Task: estimate the r2SCAN+rVV10 result for the reaction HfCp(NMe2)3 → Hf(C5H5)(NMe2)2* + NMe2* (dissociative adsorption) on bare Si(100), with buckled dimers (p(2×2)) (lateral cell area of 1.18 nm²) (remark: not checked against measurements).
Answer: reaction energy ΔE, separated reactants → product -2.82 eV and energy of the product at the best site found, relative to the separated reactants -3.84 eV

Task: estimate the RPBE//r2SCAN+rVV10 result for the reaction Te (adatom) + P (top layer) → Te (top layer) + P (adatom) (an adatom's exchange into the top layer) on clean InP(110) (1.47 nm² cell) (remark: not checked against measurements).
Answer: reaction energy 0.51 eV and reaction energy to the product, at the best site found 0.42 eV

Task: estimate the PBE0-D3(BJ) on r2SCAN+rVV10 geometries result for the reaction Si-N + H2O → Si-OH + H-N of one molecule with one Si-N bond in a-SiOCN (11 at.% H, Si40O40N18C10H14 supercell) (cleavage of one 1.68 Å bond selected for a low-lying TS, attacked Si coordinated to 3 O and 1 N, departing N to 1 H and 2 Si at 118° and 125° relative to the cleaved bond) (remark: the same calculation in r2SCAN+rVV10 missed its lab check on reaction energies; the glass is a bond-switching model; the attacked bond doesn't fully break).
Answer: reaction energy ΔE referenced to the isolated molecule and the bare glass, negative if favorable -1.01 eV

Q: What does rev-vdW-DF2 give for Zn(C2H5)F* → ZnF* + C2H5* on Rh(111) (remark: this method puts whole depositions too far uphill)?
A: The ΔE of reaction with adsorbates at infinite separation is -0.57 eV.

Q: What does r2SCAN+rVV10 give for the reaction Ru(tmm)(CO)3 → C7H5O3Ru* + H* (by C-H scission; Ru(tmm)(CO)3 = tricarbonyl(trimethylenemethane)ruthenium) at a full inhibitor layer of butanal (bound by butanal → C4H7O* + ½ H2; 5.9 per nm²) on bare Mo(110) surface (slab cell with a surface area of 1.54 nm²) (remark: not checked against measurements; the inhibitors move aside, over an unknown barrier)?
A: The ΔE, separated reactants → adsorbed products is 1.98 eV.

Q: What does optB88-vdW//rev-vdW-DF2 give for N(CH3)3 transfer from adsorbed AlH3(N(CH3)3) to the Al-terminated RuAl(100) surface (leaving adsorbed AlH3) (remark: this method puts whole depositions too far uphill)?
A: The ΔE of reaction with adsorbates at infinite separation is 0.09 eV.

Q: What does optB88-vdW//rev-vdW-DF2 give for the reaction CH2F2* → CHF2* + H* on Ir(211) (remark: not checked against measurements)?
A: The ΔE of reaction with adsorbates at infinite separation is -0.77 eV.

Task: estimate the r2SCAN+rVV10//rev-vdW-DF2 result for AlH(CH3)2* dissociation to Al(CH3)2* + H* over Cu-precovered (21.9 nm⁻²), Al-terminated θ-CuAl2(001) (lateral cell area: 1.46 nm²) (remark: this method puts whole depositions too far uphill; the surface itself rearranges; the layer rearranges into a lower form than its reference; it may split as it lands; an adsorbed state may be short-lived; the layer has a lower arrangement that the search missed; the layer is metastable; the products may have a lower form, or attract).
Answer: ΔE of reaction with adsorbates at infinite separation 0.47 eV

Task: estimate the RPBE//rev-vdW-DF2 result for the reaction SiCl* + H* → HCl* + Si* on Si-terminated IrSi(011) (axes b < a < c) (remark: not checked against measurements).
Answer: ΔE of reaction with adsorbates at infinite separation 1.19 eV

Q: What does RPBE//r2SCAN+rVV10 give for the reaction Sn (second layer) + Si (top layer) → Sn (top layer) + Si (second layer) (direct exchange between the top two layers; the two bonded atoms swap places directly, with no adatom or vacancy to help) on Cl-covered Si(001)-2×1, strained by +3.0% in its plane (2.51 nm² cell) (remark: not checked against measurements)?
A: The reaction energy is 0.02 eV.

Task: estimate the optB88-vdW//rev-vdW-DF2 result for *SiCl3N(CH3)2 → *N(CH3)2 + *SiCl3 on the Si-terminated (112) facet of tetragonal-phase MoSi2 (remark: not checked against measurements).
Answer: ΔE of reaction with adsorbates at infinite separation -0.87 eV

Q: What does r2SCAN+rVV10 give for the reaction N-H* + MoCl5 → N-MoCl4* + HCl at a full inhibitor layer of benzoic acid (bound by PhCOOH + NH2* → C7H5O2* + NH3; 4.3 per nm²) on amorphous Si3N4 film surface with NH2 and NH site densities of 4.3 and 4.3 nm⁻², respectively (slab cell with a surface area of 1.16 nm²) (remark: not checked against measurements; its edge-sharing tetrahedra may be unusually reactive; one patch of a glass that a learned potential made; the by-product is still bonded; the slab has a lower form)?
A: The reaction energy from separated reactants to an intermediate with the byproduct still bound is 1.51 eV.

Task: estimate the RPBE//rev-vdW-DF2 result for the reaction TaBr5* → TaBr4* + Br* on Al-terminated Al3Ta(110) (remark: this method puts whole depositions too far uphill).
Answer: ΔE of reaction with adsorbates at infinite separation -1.19 eV

Q: What does RPBE//r2SCAN+rVV10 give for the etch step *WCl4 + *Cl → WCl5(g) (the W is an adatom, and takes Cl from the terrace) on W(110) with a terrace Cl coverage of 0.9 nm⁻² (A = 1.13 nm² per surface cell) (remark: not checked against measurements; its electronic state is in doubt)?
A: The reaction energy to the adsorbed product in its most stable configuration found is 0.63 eV.

Q: What does RPBE//r2SCAN+rVV10 give for the reaction O-H* + O-SiH2(NEt2)* → (O)2SiH2* + HNEt2 (later ligand exchange; following O-H* + SiH2(NEt2)2 → O-SiH2(NEt2)* + HNEt2; the grafted Si is bonded to one O of the surface) on amorphous InGaZnO4 with a surface OH concentration of 6.9 per nm² (lateral cell area of 1.16 nm²) (remark: not checked against measurements; may be largely strain; one patch of a glass that a learned potential made)?
A: The reaction energy including product desorption is 0.74 eV, the ΔE_rxn (adsorbed products, before desorption) is 1.09 eV and the desorption energy of the gas-phase product is -0.35 eV.

Q: What does rev-vdW-DF2 give for the elementary step cyclo[C(CHCH)CHCHCHCHCH]* → cyclo[C(CHC)CHCHCHCHCH]* + H* on the Ru(10-15) surface (remark: not checked against measurements)?
A: The ΔE of reaction with adsorbates at infinite separation is -0.49 eV.